the RPA on formation and cohesion (on PBEsol's orbitals) gives Li2Tl (space group P6/mmm, hexagonal) an ACFDT-RPA formation energy of -0.20 eV/atom and a RPA cohesive energy of 1.89 eV/atom.

the RPA on formation and cohesion (on PBEsol's orbitals) predicts that BaGaGe (space group P-6m2, hexagonal) has an ACFDT-RPA formation energy of -0.61 eV/atom and a RPA cohesive energy of 3.30 eV/atom.

the RPA on formation and cohesion (on PBEsol's orbitals) predicts that Li2PtSn (space group F-43m, cubic) (remark: from white Sn) has an ACFDT-RPA formation energy of -0.67 eV/atom.

the RPA on formation and cohesion (on PBEsol's orbitals) gives pentaniobium trisilicide (space group I4/mcm, tetragonal) an ACFDT-RPA formation energy of -0.67 eV/atom. As measured, it has a formation enthalpy of -452.2 kJ/mol.